DFT results

r²SCAN gives amorphous Al2O3 with a crystalline Ta3Al metal gate (remark: a learned potential made the glass; this method failed its lab check) a metal gate effective work function of 3.969 eV.

r2SCAN+rVV10 with dielectric-dependent hybrid r2SCAN band edges gives a film of tetragonal CdGeAs2(101) on tetragonal AgInSe2(101), fit 2 (remark: this method missed its lab check) a valence-band offset (CdGeAs2 minus AgInSe2) of 0.88 eV and a conduction-band offset (CdGeAs2 minus AgInSe2) of 0.30 eV.

r2SCAN+rVV10 predicts that monolayer ZrS3 contacted by HfN(100) (remark: the sheet didn't stay whole) has a work of separation without relaxation of 4.634 J/m2, a vertical distance between the monolayer and the surface of 2.515 Å, a contact work function of 2.309 eV and an E_vac(with sheet) − E_vac(without sheet) of 2.486 eV.

r²SCAN gives the Sc3Si5/Si(110) contact, with Zn segregated at the interface a specific interfacial energy of 0.85 J/m2.

r2SCAN+rVV10 with HSE06 band edges gives a film of Pd(111) on BeO(11−20) (wurtzite structure) a φ_Bn of 5.62 eV.

r2SCAN+rVV10 predicts that the cubic CoSi2(110)/cubic Cu3TaS4(110) interface (remark: this method failed a lab check: work of separation) has an interface separation energy of 1.20 J/m2.

r2SCAN+rVV10 with HSE06 band edges gives cubic TiC(100)/trigonal ZrS2(0001) (remark: this method failed a lab check: a barrier's change between two metals on one substrate) a φ_Bn of 0.23 eV and a φ_Bp of 1.44 eV.

HSE06 + spin-orbit coupling gives the CdxMg1−xTe (x = 0.5)/InSb heterojunction on a (110) InSb substrate a valence-band offset (Cd0.5Mg0.5Te minus InSb) of -1.090 eV, a calculated energy gap of Cd0.5Mg0.5Te of 2.039 eV and a calculated energy gap of InSb of 0.077 eV.

r²SCAN predicts that NiAl(001) film on GaAs(001) substrate, Te on the As site at the interface (1.56×10¹⁴ per cm²) (remark: the reference site may not be converged; a lone dopant may differ; an idealized interface; this method failed its lab check on Si and Ge) has a segregation energy E_seg from the GaAs interior of -1.16 eV.

r2SCAN+rVV10 gives a film of CuZn(110) on Si2N2O(110) (sinoite structure) an interface distance d_int of 1.81 Å.

r²SCAN predicts that amorphous Al2O3 with a crystalline CuIr metal gate, with 4.5 interfacial O atoms per nm² (remark: a learned potential made the glass) has a work function of the metal surface exposed by separating the interface of 5.988 eV and an ideal work of separation with unrelaxed surfaces of 1.740 J/m2.

r2SCAN+rVV10 gives the cubic PbSe(100)/chalcopyrite-type CuPN2(101) interface an interface separation energy of 1.21 J/m2, a shortest nearest-neighbor distance across the interface of 2.25 Å and an interfacial dipole of -0.21 eV.

HSE06 + spin-orbit coupling gives the InxGa1−xAs (x = 0.8125)/InxAl1−xAs (x = 0.8125) heterojunction on a (110) In0.8125Al0.1875As substrate a conduction-band offset (In0.8125Al0.1875As minus In0.8125Ga0.1875As) of 0.225 eV, a valence-band offset (In0.8125Ga0.1875As minus In0.8125Al0.1875As) of 0.100 eV, a calculated energy gap of In0.8125Ga0.1875As of 0.390 eV and a calculated energy gap of In0.8125Al0.1875As of 0.715 eV.

r2SCAN with HSE06 band edges predicts that Ti3Sb on 4H-SiC(000-1) (remark: this method failed its lab check) has a φ_Bn of 0.91 eV and a φ_Bp of 2.23 eV.

HSE06 + spin-orbit coupling gives InAs0.125P0.875/AlP0.3125Sb0.6875 on In0.5625Al0.4375As(110) a conduction-band offset (AlP0.3125Sb0.6875 minus InAs0.125P0.875) of 0.546 eV, a valence-band offset (InAs0.125P0.875 minus AlP0.3125Sb0.6875) of -0.477 eV, a calculated energy gap of InAs0.125P0.875 of 1.233 eV and a calculated energy gap of AlP0.3125Sb0.6875 of 1.302 eV.

r2SCAN with hybrid band edges gives amorphous Sc2Si2O7 on Ge (remark: a learned potential made the glass; this method failed its lab check) a ΔE_c (barrier for electrons) of 3.329 eV and a ΔE_v (barrier for holes) of 3.513 eV.

r²SCAN predicts that Ba in Ta at 700 K has a Gibbs free energy of grain boundary segregation of -1.589 eV, a segregation energy at the most favorable site of -1.712 eV and a misfit volume ΔV of 9.680 Å³.

r²SCAN gives S in place of Si at the interface of NiSi(010) on Si(001) (0.84×10¹⁴ per cm²) (remark: a nearly equal site gives another shift; an idealized interface; this method failed its lab check) a segregation energy from bulk Si of -1.54 eV, a segregation energy E_seg from the NiSi interior of -1.09 eV and a ΔΦ_Bn (doped − undoped) of -0.08 eV.

r2SCAN+rVV10 predicts that Fm-3m Co2FeSi(110) on Pm-3m HoMg(110) has an interface separation energy of 3.44 J/m2, a shortest nearest-neighbor distance across the interface of 2.69 Å and a contact potential of 1.25 eV.

r2SCAN+rVV10 with HSE06 band edges predicts that C2/c V2Se9(110) on F-43m ZnS(110) has a valence-band offset (V2Se9 minus ZnS) of 0.71 eV and a conduction-band offset (V2Se9 minus ZnS) of -1.16 eV.

r2SCAN with HSE06 band edges gives amorphous ZrO2 with a largely disordered Sr metal gate, with 4.5 interfacial O atoms per nm² (remark: a learned potential made the glass; doubtful) a φ_Bp of 4.418 eV.

r2SCAN+rVV10 gives monolayer α-In2Se3 (octahedral In down) on HfTe2 a work of separation without relaxation of 0.284 J/m2, a vertical distance between the monolayer and the surface of 3.302 Å, a contact work function of 4.893 eV and an E_vac(with sheet) − E_vac(without sheet) of -0.951 eV.

r2SCAN+rVV10 with HSE06 band edges gives I4/mmm MoSi2(110) on P-6m2 InSe(0001) (remark: this method failed a lab check: a barrier's change between two metals on one substrate) a φ_Bn of -0.13 eV and a φ_Bp of 1.23 eV.

r2SCAN+rVV10 with HSE06 band edges predicts that monolayer WS2 on Zr(0001) (remark: this method failed a lab check: a barrier's change between two contacts, against spectra) has a φ_Bn of 0.772 eV and a φ_Bp of 1.295 eV.

r2SCAN+rVV10 gives a film of Bi(0001) on SrSnO3(001) (orthorhombic perovskite structure) (remark: this method failed a lab check: a work of adhesion's change between two substrates) a work of interfacial separation per unit area of 0.52 J/m2, a work of adhesion W_ad (at most 2γ_metal) of 0.52 J/m2 and a wetting angle of 49 degrees.

r2SCAN with HSE06 band edges predicts that the LaCu2/AlN(0001) contact (remark: this method failed its lab check) has a φ_Bn of 2.49 eV and a φ_Bp of 3.12 eV.

r2SCAN+rVV10 predicts that the fcc Pd(110)/cubic Mg2Ge(111) interface has a shortest nearest-neighbor distance across the interface of 2.44 Å and an interfacial dipole of 1.72 eV.

r2SCAN+rVV10 predicts that the orthorhombic TiGe2(111)/α-BaCu2S2(001) interface (remark: this method failed a lab check: work of separation) has an interface separation energy of 1.50 J/m2.

r2SCAN with hybrid band edges gives the amorphous Hf0.5La0.5O1.5N0.17–4H-SiC interface (remark: a learned potential made the glass) a ΔE_v (barrier for holes) of 1.357 eV.

r2SCAN with HSE06 band edges gives the In/Ga2AsSb(110) contact (remark: this method failed a lab check: a barrier's change between two contacts on one III–V crystal; this method failed a lab check: a barrier's change between two nitrides or other such compounds on Si or Ge) a φ_Bn of 0.33 eV and a φ_Bp of 0.08 eV.

r²SCAN gives Sc3La on amorphous Al2O3 (remark: a learned potential made the glass; this method failed a lab check: effective work function on HfO₂) a metal gate effective work function of 3.419 eV.

r2SCAN+rVV10 gives a film of TiN(001) on PtSi(210) (MnP structure) a work of interfacial separation per unit area of 1.65 J/m2, a work of adhesion W_ad (at most 2γ_metal) of 1.65 J/m2, a wetting angle of 94 degrees and an interface distance d_int of 2.03 Å.